Calculated properties

Calculations on hexagonal Cu3W in P6_3/mmc with r²SCAN+SOC yield an electronic density of states near the Fermi level (within about 0.2 eV) of 0.639 states/eV per atom.
With r2SCAN, we obtain for TiMo2 in Fmmm an electronic density of states near the Fermi level (within about 0.2 eV) of 0.956 states/eV per atom, an average v_F of 4.814 10⁵ m/s, a G_H of 81.50 GPa, an aggregate Young's modulus Y (VRH) of 216.2 GPa, a Poisson's ratio (Voigt–Reuss–Hill average) of 0.327 and a longitudinal sound velocity v_l (polycrystalline) of 6.143 km s⁻¹.